Computed values

1. bulk InSb (F-43m) in which 6.25% of the antimony sites are occupied by nitrogen (impurity density 9.0×10²⁰ cm⁻³), periodically arranged neutral impurities, cell dimensions from r2SCAN+rVV10 for the undoped crystal, no spin-orbit interaction: HSE06 on r2SCAN geometries (remark: not checked against measurements; the doped cell's gap is inverted; the doped cell is a semimetal) theoretical doped-supercell band gap (filled to empty bands, sampled k-points) 0.000 eV
2. amorphous indium gallium zinc oxide with an atomic ratio of In:Ga:Zn = 2:1:2, O atom (neighbours Zn at 1.91 Å (which has 4 O), Zn at 1.91 Å (4 O), In at 2.07 Å (6 O)), non-defective cell, melt-quench realization 7, spectrum broadened by 1 eV, photon energies calibrated using the experimental ZnO peak: r2SCAN with half a core hole (remark: not checked against measurements; a learned potential made the glass) peak absorption cross section at the oxygen K edge (1st peak out of 3) 1.08 Mb, O K-edge XAS peak cross-section (peak 2 of 3) 0.85 Mb, O K-edge XAS peak height (absolute cross section, 3rd of 3 peaks) 0.40 Mb